Computed values

| compound | symmetry | system | method | remark | result |
|---|---|---|---|---|---|
| SrAgZnGe2 | I-4m2 | - | r2SCAN meta-GGA | - | electronic DOS in a window of about ±0.2 eV centered on the Fermi energy 0.211 states/eV per atom |
| YZn3Ru2 | Cmmm | lattice parameters set to YZn3Co2 values | r²SCAN+rVV10 | - | electronic DOS in a window of about ±0.2 eV centered on the Fermi energy 0.466 states/eV per atom |
| VCoSi | P-62m | - | HSE06 hybrid DFT | - | electronic DOS in a window of about ±0.2 eV centered on the Fermi energy 0.152 states/eV per atom; near-EF spin polarization 8.28 %; highest spin magnetic moment among all atomic sites 1.436 μ_B |
| LaZnAs | P3m1 | lattice parameters set to LaAuAs values | DFT-LDA | - | electronic DOS in a window of about ±0.2 eV centered on the Fermi energy 0.249 states/eV per atom; average Fermi velocity 3.362 10⁵ m/s |
| FeCo2Ga | Fm-3m | (001) in-plane biaxial strain of +1.6% | mBEEF | - | electronic DOS in a window of about ±0.2 eV centered on the Fermi energy 0.392 states/eV per atom; average Fermi velocity 4.670 10⁵ m/s; near-EF spin polarization 1.15 %; highest spin magnetic moment among all atomic sites 2.876 μ_B; energy difference ΔE with respect to the unstrained lattice 5.473 meV per atom; average in-plane stress (tensile positive) 4.426 GPa |
| SnCd2SSe2 | P3m1 | - | DFT-LDA | - | electronic DOS in a window of about ±0.2 eV centered on the Fermi energy 0.114 states/eV per atom |
| Ti3Ru | Immm | +2% biaxial strain in the (001) plane | DFT (PBEsol) | - | electronic DOS in a window of about ±0.2 eV centered on the Fermi energy 1.121 states/eV per atom; average Fermi velocity 2.640 10⁵ m/s; energy difference ΔE with respect to the unstrained lattice 10.50 meV per atom; average in-plane stress (tensile positive) 5.350 GPa |
| LuAu2In2 | I4/mmm | on the lattice of LaAu2In2 | HSE06 hybrid DFT | - | electronic DOS in a window of about ±0.2 eV centered on the Fermi energy 0.396 states/eV per atom |
| NbMoS3Se | P3m1 | +1.5% uniaxial strain along [11-20], other dimensions held | GFN1-xTB (tight binding) | doubtful: it relaxed to a cell whose proportions differ from the given one's by over 8% | electronic DOS in a window of about ±0.2 eV centered on the Fermi energy 0.799 states/eV per atom; energy difference ΔE with respect to the unstrained lattice 1.607 meV per atom; σ (uniaxial, tension positive) 1.817 GPa |
| BaMnGa2Ge | P4/mmm | +2.4% biaxial strain parallel to (100), zero out-of-plane strain | AM05 | - | electronic DOS in a window of about ±0.2 eV centered on the Fermi energy 0.447 states/eV per atom; energy difference ΔE with respect to the unstrained lattice 15.52 meV per atom; average in-plane stress (tensile positive) 4.802 GPa |
| MnRhPtIn | F-43m | - | r2SCAN meta-GGA | - | electronic DOS in a window of about ±0.2 eV centered on the Fermi energy 0.292 states/eV per atom; average Fermi velocity 7.303 10⁵ m/s; near-EF spin polarization 31.83 %; highest spin magnetic moment among all atomic sites 4.174 μ_B |
| MgZr2Pd3 | P4/mmm | - | HISS | - | electronic DOS in a window of about ±0.2 eV centered on the Fermi energy 0.529 states/eV per atom |
| Mg2ScPd3 | P4/mmm | -1.5% strain applied along the [110] axis | r2SCAN meta-GGA | - | electronic DOS in a window of about ±0.2 eV centered on the Fermi energy 0.432 states/eV per atom; σ (uniaxial, tension positive) -2.218 GPa |
| GeSc2Te4 | R3m | - | optB88-vdW | - | electronic DOS in a window of about ±0.2 eV centered on the Fermi energy 0.185 states/eV per atom |
| Cu2GaSi | P4/mmm | lattice parameters set to Ni2GaSi values | HSE06 hybrid DFT | - | electronic DOS in a window of about ±0.2 eV centered on the Fermi energy 0.305 states/eV per atom |
| Ga2NAs | R3m | - | SCAN | - | electronic DOS in a window of about ±0.2 eV centered on the Fermi energy 0.114 states/eV per atom |